First-principles data

formula & space group & system & functional & remark & ionization energy [eV] \\
\hline
(110) orthorhombic Gd2ZrO5 surface & Cmcm, No. 63 & 2 O termination above O, from the bulk band edges & HSE06 & - & 6.62 \\
(001) tetragonal Be4Te3Se surface & P-4m2, No. 115 & a half-occupied layer of Be termination above Te, Be, Te, Be and Se, from the bulk band edges & HSE06 & - & 5.47 \\
(100) orthorhombic Sn2Se3 surface & Pnma, No. 62 & Sn (out of SnSe) termination above Se (out of SnSe), Se, Sn (out of SnSe), Se (out of SnSe) and SnSe, from the bulk band edges & r2SCAN+rVV10 & - & 4.72 \\
(001) tetragonal CuInGeSe4 surface & I-4, No. 82 & 2 Se termination above CuIn, from the bulk band edges & r2SCAN+rVV10 & - & 5.49 \\
(101) orthorhombic La2SnO5 surface & Pnma, No. 62 & SnO2 termination above LaO2, from the bulk band edges & HSE06 & - & 6.52 \\
(100) cubic Mg3HgSe4 surface & P-43m, No. 215 & Hg (out of MgHg) termination above 2 Se, from the bulk band edges & HSE06 & - & 6.53 \\
(11-20) rhombohedral Ge8Te7Se surface & R3m, No. 160 & a half-occupied layer of Ge2Te4 termination above Ge, from the bulk band edges & HSE06 & - & 4.65 \\
monoclinic ErO(OH) & - & (10-1) surface plane, H termination above O, from the bulk band edges & r2SCAN & 4f levels left out & 5.82 \\
(001) tetragonal BeSiSb2 surface & I-42d, No. 122 & a half-occupied layer of BeSi termination above 2 Sb, from the bulk band edges & r2SCAN+rVV10 & - & 4.70 \\
Sr4CaO5 & I4/m & (310) surface, ending in Sr4CaO5 over Sr4CaO5, from the bulk band edges & r2SCAN & - & 4.02 \\
(001) paraelectric Sn2P2S6 surface & - & S termination above Sn, from the bulk band edges & r2SCAN & - & 5.94 \\
ScMnAsO & P4/nmm & (102) surface, ending in MnO over As, from the bulk band edges & r2SCAN & - & 4.29 \\
(001) monoclinic Tl2CS3 surface & C2/c, No. 15 & S termination above Tl, from the bulk band edges & r2SCAN+rVV10 & - & 4.76 \\
KAsO3 & P212121 & (011) surface, ending in KO over KO and O, from the bulk band edges & HSE06 & - & 7.36 \\
CsVO2(SeO3) & P21 & (100) surface, ending in O over O, from the bulk band edges & r2SCAN & - & 7.35 \\
(001) monoclinic CaGa2O4 surface & - & 2 O termination above O, O, CaGa, CaGa, Ga, Ga, O, O, 2 O, 2 O, O, O, Ga, Ga, CaGa and Ga, from the bulk band edges & r2SCAN & - & 7.21 \\